{"compound": "(001) AlPd8 surface", "space_group": "I4/mmm", "system": "3.9-Å-thick slab", "method": "r²SCAN", "theoretical bandgap energy [eV]": 0.00}
{"compound": "(11-20) Zn2MgN2 surface", "space_group": "P-3m1", "system": "8.3-Å-thick slab", "method": "HSE06", "theoretical bandgap energy [eV]": 1.09}
{"compound": "CdAg2SiSe4", "space_group": "I-42m", "system": "Zn_Cd defect, substituted fraction x = 1/4", "method": "r²SCAN", "a-axis length [Å]": 5.767, "lattice constant c [Å]": 12.19, "⟨d⟩ from the doped site to its 4 NNs [Å]": 2.538, "relative variation of the volume per atom [%]": -1.508}
{"compound": "IrLa2Ge3", "space_group": "P6/mmm", "system": "K_La defect (next to 12 Ge), substituted fraction x = 1/8", "method": "HSE06", "energy of substitution [eV]": 2.99}
{"compound": "(10-11) Mo2Ti surface", "space_group": "P-3m1", "system": "8.9-Å-thick slab", "method": "HSE06", "remark": "doubtful: it includes the strain energy of another functional's geometry", "surface energy σ [J m⁻²]": 2.84}
{"compound": "BiCoZr3", "space_group": "P21/m", "method": "HSE06", "DOS within ~0.2 eV of E_F [states/eV per atom]": 0.584}
{"compound": "Ge2TeS2", "space_group": "Cc", "method": "DD-RSH-CAM", "theoretical widest gap in the density of states around E_F [eV]": 2.576, "theoretical highest occupied to lowest unoccupied eigenvalue gap [eV]": 2.576}
{"compound": "InHBr", "space_group": "C2/m", "system": "(001) surface, 13.4 Å film", "method": "TM", "ionization potential [eV]": 5.18}
{"compound": "Bi2O2Se", "space_group": "I4/mmm", "system": "Cr_Bi defect, substituted fraction x = 1/10", "method": "HSE06", "theoretical highest occupied to lowest unoccupied eigenvalue gap [eV]": 0.759, "M_tot per cell [μ_B]": 3, "maximum local spin moment [μ_B]": 2.892}
{"compound": "(11-20) CdS surface", "space_group": "R3m", "system": "6.2-Å-thick slab", "method": "r²SCAN", "theoretical bandgap energy [eV]": 2.30, "observed": "bulk CdS (greenockite, P63mc): band gap = 2.4 eV"}
{"compound": "SnHgCu2Te4", "space_group": "I-42m", "system": "Ir_Sn defect, substituted fraction x = 1/4", "method": "optB88-vdW", "theoretical highest occupied to lowest unoccupied eigenvalue gap [eV]": 0.000}
{"compound": "(100) MoNb7 surface", "space_group": "I4/mmm", "system": "9.2-Å-thick slab", "method": "r²SCAN+D3(BJ)-ATM", "surface energy σ [J m⁻²]": 2.56}